Calculated properties

Compound & Symmetry & Case & Functional & Remark & Result \\
\hline
hydroxylated m-HfO₂(1̄11) slab with 2.3 singly coordinated and 2.3 bridge-bonded OH groups per nm² of surface & - & surface O atom (bonded to Hf, and to Hf of the adsorbate; accepting an H bond from O; level with the adsorbate-free surface's top heavy atom) beside the adsorbed product of the step O-Hf(NEtMe)3* + O → O-Hf(NEtMe)2(NMeCHMe)* + OH (earlier: Hf(NEtMe)4 binds at O-H and loses NEtMe as HNEtMe), coverage 0.76 × 10¹⁴ cm⁻² & HSE06 ΔSCF on r2SCAN+rVV10 geometries & its lab check passed, but had no case like this; the product may have lower forms & O 1s core-level binding energy (CLBE, from the surface's pre-adsorption vacuum level, aligned to one measured peak) 534.97 eV; O 1s CLS relative to the substrate component -0.23 eV \\
reaction Ru(acac)3* → Ru(CH₃C(O)CHC(CH₂)O)(acac)2* + H* on Ru(0001) predosed with 5.0 CH₃ per nm² & - & 1.59 nm² cell, acac: acetylacetonate & optB88-vdW//rev-vdW-DF2 & the same calculation in rev-vdW-DF2 missed its lab check on clean surfaces' barriers; any barrier to entering the layer is left out & transition-state level on the energy profile, with the gas-phase reactant as zero -1.34 eV \\
InGaZnO4 (R3m) with B on 6.25% of the Zn sites (7.7×10²⁰ cm⁻³) & - & crystal with Ga and Zn in separate layers, periodic array of neutral dopants, at the undoped r2SCAN lattice, site symmetry m, no spin-orbit coupling & TASK on r2SCAN geometries & not checked against measurements; another form is close in energy, and other methods may prefer it & Fermi level position above the CBM (pristine host, same electron density, compensating jellium) 0.925 eV \\
amorphous Ga-Zn mixed oxide with a molar Ga-to-Zn ratio of 1:5 & - & O atom (bonded to 4 Zn; 3.17 Å from the defect) at an O vacancy (charge 0; the missing O was bonded to 1 Ga and 3 Zn; nearest metals Zn at 1.4 Å, Zn at 1.8 Å, Zn at 1.9 Å, Ga at 3.0 Å and Zn at 3.4 Å) & HSE06 on r2SCAN geometries & such values missed their lab check; a learned potential made the glass; includes a lasting rearrangement of the glass & NQCC C_Q for ¹⁷O -1.53 MHz \\
reaction IrCp(CO)2* → Ir(CO)2* + (Cp)* on Ir(211) precovered with 7.7 NH per nm² & - & slab cell with a surface area of 1.82 nm² & optB88-vdW//rev-vdW-DF2 & the same calculation in rev-vdW-DF2 missed its lab check on clean surfaces' barriers; the barrier may be too high, as the path starts above the reactants' lowest state; the clean surface's value is doubtful & transition-state destabilization relative to the clean surface, both energies referenced to the gas (positive = less stable) 2.57 eV \\
AlGa₃P₄ & P4̄3m & bismuth atom occupying a phosphorus lattice site (BiP), atomically ordered alloy & HSE06 & - & r_min(Bi–Al), charge state q = 0 2.59 angstrom; Δr(Bi) from the lattice site, q = 0 0.02 angstrom \\
elementary step SiH₂I₂* → SiHI₂* + H* on the Ni/Si-terminated NiSi(111) surface precovered by 0.6 iPr-dad nm⁻² & - & 1.54 nm² cell, iPr-dad: 1,4-diisopropyl-1,4-diazabutadiene & r2SCAN+rVV10//rev-vdW-DF2 & the same calculation in rev-vdW-DF2 missed its lab check on clean surfaces' barriers; an adsorbed state may be short-lived; a lower path, on which other bonds change too, may exist; further bonds break past the saddle & activation barrier relative to the adsorbed reactant 1.37 eV \\
bare W(110) surface & - & one impact of a neutral 5 eV O atom, 0 K slab, normal-incidence trajectory whose line lies 0.87 Å from one W at the top and 0.84 Å from another W 2.1 Å under the top, taken at the projectile's force maximum & r2SCAN+rVV10 on r2SCAN geometries & not checked against measurements; one trajectory, not a mean & potential energy U, with U = 0 for the slab at rest and the projectile infinitely far away 1.02 eV \\